{"compound": "MgTiIrPt", "space_group": "#119", "system": "substitutional Pd on the Pt site (PdPt), 1 out of 8", "method": "r²SCAN", "substitution energy E_sub [eV]": 0.69}
{"compound": "Cu3NiTe4", "space_group": "P-43m", "system": "I substituting for Te, 1 in 16", "method": "PBEsol", "substitution energy E_sub [eV]": -0.17}
{"compound": "LiNb3O8 (lithium triniobate)", "space_group": "#11", "system": "substitutional Cd on the Li site (CdLi), 1 out of 4", "method": "r²SCAN", "remark": "doubtful", "substitution energy E_sub [eV]": 3.40}
{"compound": "SnGe4Si", "space_group": "#156", "system": "substitutional As on the Ge site (AsGe) (next to 1 Si and 3 Sn), 1 out of 16", "method": "SevenNet-l3i5 (machine-learned potential)", "substitution energy E_sub [eV]": 0.02}
{"compound": "SrMgIn3", "space_group": "#119", "system": "substitutional Pb on the In site (PbIn) (5-fold site), 1 out of 15", "method": "HSE06", "substitution energy E_sub [eV]": 0.26}
{"compound": "geikielite (MgTiO3)", "space_group": "R-3", "system": "As substituting for Ti, 1 in 8", "method": "HSE06", "remark": "doubtful: it includes the strain energy of another functional's geometry", "substitution energy E_sub [eV]": 7.55}
{"compound": "Zr2Pd2InSb", "space_group": "#122", "system": "substitutional Ir on the Pd site (IrPd), 1 out of 8", "method": "PBEsol", "substitution energy E_sub [eV]": 0.18}
{"compound": "Ta2Nb4As3P3", "space_group": "#1", "system": "substitutional Hf on the Nb site (HfNb) (site 3 of 4), 1 out of 16", "method": "PET-OMat-S (machine-learned potential)", "substitution energy E_sub [eV]": -0.49}
{"compound": "BSi2P", "space_group": "I-42d", "system": "Al substituting for B, 1 in 10", "method": "PBEsol", "substitution energy E_sub [eV]": 1.85}
{"compound": "antiferrodistortive strontium titanate", "system": "substitutional Ce on the Sr site (CeSr), 1 out of 8", "method": "r²SCAN", "substitution energy E_sub [eV]": -0.78}
{"compound": "Ag5Cu3", "space_group": "#123", "system": "substitutional Pb on the Ag site (PbAg) (site 2 of 3), 1 out of 20", "method": "PBEsol", "substitution energy E_sub [eV]": 0.42}
{"compound": "CaCuSb", "space_group": "#194", "system": "substitutional Sr on the Ca site (SrCa), 1 out of 8", "method": "HSE06", "substitution energy E_sub [eV]": -0.07}
{"compound": "Ba3Zn2P4", "space_group": "#12", "system": "substitutional Ga on the Zn site (GaZn), 1 out of 8", "method": "r²SCAN", "substitution energy E_sub [eV]": 0.30}
{"compound": "Mg2Cd3HgS6", "space_group": "#8", "system": "substitutional Sb on the S site (SbS) (next to 3 Cd and 1 Mg), 1 out of 18", "method": "r2SCAN+rVV10", "remark": "doubtful: it includes the strain energy of another functional's geometry", "substitution energy E_sub [eV]": 3.32}
{"compound": "PtNi7Ge5Si3", "space_group": "#6", "system": "substitutional Cu on the Ni site (CuNi) (site 2 of 7), 1 out of 14", "method": "vdW-DF2", "remark": "doubtful: it includes the strain energy of another functional's geometry", "substitution energy E_sub [eV]": 0.87}
{"compound": "Y3Sc3In2N8", "space_group": "#166", "system": "substitutional C on the N site (CN) (site 3 of 4), 1 out of 24", "method": "HSE06", "remark": "doubtful: it includes the strain energy of another functional's geometry", "substitution energy E_sub [eV]": 3.55}